Calculated properties

Formula & Symmetry & Case & Method & Remark & Result \\
\hline
C5H16N2O10P2 & P-1 & under 2 GPa & DFT-LDA & - & calculated band-gap energy 4.33 eV \\
Mo1 Ru5 & Cmmm & under 6 GPa & GGA-PBEsol & doubtful: two programs disagree under PBEsol & extinction coefficient k at 589 nm 5.387; extinction coefficient k at 193 nm 2.624 \\
Fe1 Hg1 Pt6 & P4/mmm & same cell size and shape as FePt6Zn & rMS-RPBEl & - & total magnetic moment per atom 0.52 Bohr magnetons per atom \\
LuPb & I41/amd & - & r²SCAN & - & calculated band-gap energy 0.00 eV \\
Gd1 Sn1 & Pm-3m & - & PBEsol+SOC & - & total magnetic moment per atom 3.57 Bohr magnetons per atom \\
Cu3 S1 Se3 V1 & R3m & - & HSE12s & - & C13 21.66 GPa; C33 52.16 GPa; C44 23.10 GPa; Voigt-Reuss-Hill Poisson ratio ν_VRH 0.248; polycrystalline longitudinal sound velocity 3.482 km s⁻¹; isotropic aggregate VS 2.015 km s⁻¹ \\
Ba1 Nb1 S3 & Pm-3m & (001) biaxial strain, ε = +1.5% & r²SCAN & - & volume per atom 23.7 Å³ per atom \\
Hf1 S2 Se2 W1 & P3m1 & - & r²SCAN+rVV10 & - & mean density of states in a window of roughly ±0.2 eV centred on EF 0.263 states/eV per atom \\
orthorhombic MnCoSi & Pnma & -2% [010] uniaxial strain & r²SCAN & - & calculated band-gap energy 0.00 eV \\
F6 In1 Tl1 & R-3 & same cell size and shape as InRhF6 & WC & - & calculated band-gap energy 2.99 eV \\
Mg1 Ni1 Pd1 Si2 Sr1 & P21/m & - & PET-OMat-S (machine-learned potential) & - & compression modulus 76 GPa \\
MnCo2Fe8 & C2/m & - & MEAM (force field) & - & volume per atom 11.7 Å³ per atom \\